AuBi, (001) thin film, about 12 Å thick, with palladium in place of the outermost gold; HSE06; calculated band gap 0.00 eV
SrTl2O2 (R-3m), sheet, 1 layer; vdW-DF-cx; calculated minimum direct band gap 2.330 eV
(100) BaPdSn3 surface (I4mm, No. 107), 9.8-Å-thick slab; HSE06; work function φ 3.77 eV
AlCrMnMo (F-43m, No. 216); LDA; DOS within ~0.4 eV of E_F 0.909 states/eV per atom; spin polarization near the Fermi level -31.35 %; maximum site-projected spin moment 1.110 μB
N3NbTa2 (P6_3/mmc, No. 194), neutral boron in an interstitial position (B_i), supercell size: 48 atoms, reference: pure elements; SCAN (remark: doubtful: it includes the strain energy of another functional's geometry); formation energy E_f 3.24 eV
Mg3Se2Te (Cc), (010) surface, 19.4 Å film; r2SCAN; calculated minimum direct band gap 3.075 eV
Zr4AgZn (P4/mmm), neutral Zr vacancy (13-fold site), 24-atom cell; PBEsol; DOS within ~0.4 eV of E_F 0.809 states/eV per atom
zircon scandium orthovanadate, substitutional yttrium on the vanadium site (Y_V), 1 out of 6; PBEsol; substitutional energy 2.87 eV
MoSe7TeTi2Zr (Pm, No. 6); LDA; calculated band gap 0.00 eV
(10-10) CoMo2Ni2Si4 surface (P-3m1, No. 164), 6.5-Å-thick slab; HSEsol; DOS within ~0.2 eV of E_F 0.326 states/eV per atom
PtZn3 (I4/mmm, No. 139); PBEsol; DOS within ~0.2 eV of E_F 0.285 states/eV per atom
(101) Hf4InSn surface (P4/mcc, No. 124), 4.3-Å-thick slab; r2SCAN; surface energy σ 1.55 J m⁻²
Al6CuNiPt2 (P3m1, No. 156); HSE06; calculated band gap 0.00 eV
S4Se2Sn3 (P-1, No. 2); r2SCAN+D3(BJ); V/N 24.1 A^3/atom
CaLa9Y2 (P4/mmm, No. 123), neutral lanthanum vacancy defect (Vac_La) (site 4 of 4), 24-atom supercell; WC; DOS within ~0.4 eV of E_F 1.586 states/eV per atom
(10-10) B3Os2 surface (P6_3/mmc, No. 194), 5.1-Å-thick slab; PET-MAD-S 1.6 (machine-learned potential); surface energy σ 2.90 J m⁻²
Ba5Se4Te (Immm, No. 71); r2SCAN; formation energy per atom -2.32 eV per atom
(11-20) AlN2Sc surface (P3m1, No. 156), 6.6-Å-thick slab; PBEsol; IP 4.67 eV
Sb2Se2Te3 (Cm, No. 8); LDA; formation energy per atom 0.02 eV per atom
(010) Ge2NbO6Y surface (Amm2, No. 38), 6.2-Å-thick slab; HSE06; calculated band gap 3.99 eV
La5Si3O (Fmmm), N substituting for O, 1 in 4; r2SCAN (remark: doubtful: the cells may differ in a second way, such as a distortion that only some of them made, so their differences needn't come from the stated change); lattice constant a 11.47 Å; length of lattice vector b 11.47 Å; cell parameter along the c axis 14.37 Å
(11-20) BaCuZn2 surface (R-3m, No. 166), 4.3-Å-thick slab; r2SCAN; surface energy σ 0.78 J m⁻²
FeHf6Se2 (P31m, No. 157), substitutional iodine on the selenium site (I_Se), 1 out of 6; r2SCAN; lattice constant a 7.532 Å; cell parameter along the c axis 3.464 Å; mean distance between the dopant and its 9 nearest neighbours 2.946 Å; ΔV_atom/V_atom 1.665 %
Ti4Co3Pd (R-3m), (11-20) surface, 4.2 Å film; PBEsol; total magnetic moment per atom 0.00 μB per atom